Relaxed structures from a DFT study of the gas-phase oxidative addition Rh(C2H4)2(acac) + H2S → RhH(C2H4)2(acac)(SH); acac: acetylacetonate

They can include metastable forms and fragments. Learned potentials proposed many of the starting structures.

A free molecule (9 C, 17 H, 2 O, 1 Rh and 1 S atoms, singlet), relaxed in ωB97X-D3(BJ):
30
pbc="F F F"
Rh -0.843 0.905 -0.465
C -0.836 1.599 1.608
H 0.043 1.124 2.052
H -1.816 1.31 1.995
C -0.704 2.734 0.834
H 0.281 3.174 0.655
H -1.577 3.356 0.621
C -0.707 0.903 -2.708
H -1.579 1.439 -3.091
H 0.278 1.302 -2.965
C -0.841 -0.384 -2.23
H -1.822 -0.866 -2.217
H 0.037 -1.023 -2.1
C -0.486 -2.988 1.543
H 0.384 -3.58 1.855
H -1.101 -3.579 0.847
H -1.112 -2.765 2.42
C -0.101 -1.686 0.872
O -1.076 -0.972 0.506
C 1.273 -1.389 0.716
H 1.972 -2.133 1.098
C 1.846 -0.247 0.125
C 3.355 -0.145 0.067
H 3.857 -1.01 0.518
H 3.671 0.774 0.585
H 3.666 -0.048 -0.985
O 1.235 0.744 -0.385
H -0.726 2.272 -1.172
S -3.128 1.17 -0.599
H -3.443 0.01 0.001
